Calculated properties

Ga6AsN5 (P31m)
functional: MACE-MPA-0+D3(BJ) (machine-learned potential)
V/N: 13 A^3/atom

In2BAlSbAs3 (Cm)
functional: GGA-PBEsol
V/N: 24 A^3/atom

Lu2SiGe (Pmn21)
functional: SevenNet-l3i5 (machine-learned potential)
V/N: 21 A^3/atom

CdZnTe2 (cadmium zinc telluride) (P3m1), ε_biax = -0.8% in the (0001) plane
functional: GGA-PBEsol
V/N: 30 A^3/atom